Calculated properties

When CuInCl₄ (copper indium chloride) (C2/m, no. 12) is calculated with PBE+D3 (remark: doubtful), the hole mass (harmonic mean over directions) is 3.340 m_e.

We ran r2SCAN meta-GGA on AlBNP (P3m1, no. 156) and found that its hole mass (harmonic mean over directions) is 0.376 m_e.

We ran DFT (PBE) on Tl₂ZnSnS₄ (thallium zinc tin sulfide) (C2/m, no. 12) and found that its hole mass (harmonic mean over directions) is 0.495 m_e.

When NaLuTi₂O₆ (sodium lutetium titanium oxide) (Amm2, no. 38) (7.5 GPa) is calculated with AM05, the hole mass (harmonic mean over directions) is 1.399 m_e.

We ran DFT-LDA on ordered TlCl₀.₅I₀.₅ (Amm2, no. 38) and found that its hole mass (harmonic mean over directions) is 0.315 m_e.

When MgGeSSe (R3m) is calculated with DFT (PBEsol), the hole mass (harmonic mean over directions) is 0.650 m_e, the shear modulus (Hill average) is 39.13 GPa, the Young's modulus (Hill average) is 97.94 GPa, the elastic constant C11 is 119.2 GPa and the elastic constant C12 is 39.15 GPa.

We ran DFT-LDA on calcium metavanadate (CaV₂O₆) (C2/m, no. 12) (6 GPa) and found that its hole mass (harmonic mean over directions) is 1.757 m_e.

We ran DFT (PBE) on α-disodium disulfide (P-62m, no. 189) and found that its hole mass (harmonic mean over directions) is 1.014 m_e.

When ordered W₀.₅Mo₀.₅S₂ (P-6m2, no. 187) ((0001) biaxial strain, ε = -3%) is calculated with optB88-vdW, the hole mass (harmonic mean over directions) is 0.842 m_e.

We ran DFT (PBE) on cubic double perovskite barium yttrium niobate (+1.5% biaxial (001) strain at constant perpendicular cell length) (remark: doubtful) and found that its hole mass (harmonic mean over directions) is 1.444 m_e.

When ordered Mg₀.₅Zn₀.₅O (R3m, no. 160) is calculated with r2SCAN+D3(BJ)-ATM (remark: doubtful), the hole mass (harmonic mean over directions) is 0.824 m_e.

When CdHgZr₂S₆ (cadmium mercury zirconium sulfide) (R32, no. 155) is calculated with DFT-LDA (remark: doubtful), the hole mass (harmonic mean over directions) is 0.831 m_e.

When InMnF₃ (indium manganese fluoride) (R3m, no. 160) is calculated with LAK (remark: doubtful), the hole mass (harmonic mean over directions) is 1.450 m_e.

When Mo4S6SeTe (Pm) (+0.75% shear strain between [010] and [001]) is calculated with GFN1-xTB (tight binding) (remark: doubtful: it relaxed to a cell whose proportions differ from the given one's by over 8%), the hole mass (harmonic mean over directions) is 1.203 m_e, the energy relative to the unstrained cell is 0.032 meV/atom and the shear stress is 0.079 GPa.

When Al₂Ga₆Te₃Se₃S₂ (Pm, no. 6) (3 GPa) is calculated with GLLB-SC, the hole mass (harmonic mean over directions) is 0.312 m_e.

We ran DFT (PBEsol) on moissanite-6H (carborundum) ((0001) biaxial strain, ε = -2%) and found that its hole mass (harmonic mean over directions) is 0.737 m_e and its mean in-plane stress, positive in tension is -12.94 GPa. In the lab, unstrained SiC (6H, P63mc) shows a hole mass of 1 m_e.

We ran r2SCAN meta-GGA on Ba₂ZrTiO₆ (barium zirconium titanium oxide) (Fm-3m, no. 225) (5 GPa) (remark: doubtful) and found that its hole mass (harmonic mean over directions) is 1.219 m_e.

When GaAlO₃ (gallium aluminum oxide) (Cm, no. 8) ((001) biaxial strain, ε = -1.6%) is calculated with DFT (PBE), the hole mass (harmonic mean over directions) is 3.342 m_e, the energy relative to the unstrained cell is 6.075 meV/atom and the mean in-plane stress, positive in tension is -5.547 GPa.

When Rb₂MnTe₂ (rubidium manganese telluride) (Ibam, no. 72) (strained +3% in shear between [001] and [100]) is calculated with DFT (PBEsol), the hole mass (harmonic mean over directions) is 0.739 m_e, the largest spin moment on one atom is 4.068 μB, the energy relative to the unstrained cell is 0.930 meV/atom and the shear stress is 0.261 GPa.

When zinc metavanadate (ZnV₂O₆) (C2/m, no. 12) is calculated with DFT (PBE) (remark: doubtful), the hole mass (harmonic mean over directions) is 2.523 m_e.

We ran r2SCAN+D3(BJ) on MgSnO₂ (magnesium tin oxide) (Imma, no. 74) (uniaxially strained by -2.4% along [010]) (remark: doubtful) and found that its hole mass (harmonic mean over directions) is 0.628 m_e.

When Cd₂Zn₂Se₃Te (Pm, no. 6) is calculated with DFT (PBEsol), the hole mass (harmonic mean over directions) is 0.188 m_e.

We ran DFT (PBEsol) on Pb₂SnTiO₆ (lead tin titanium oxide) (Amm2, no. 38) (remark: doubtful) and found that its hole mass (harmonic mean over directions) is 0.615 m_e.

We ran DFT (PBE) on ScInGaN₃ (scandium indium gallium nitride) (P3m1, no. 156) (-2.4% biaxial (10-10) strain at constant perpendicular cell length) (remark: doubtful) and found that its hole mass (harmonic mean over directions) is 0.661 m_e.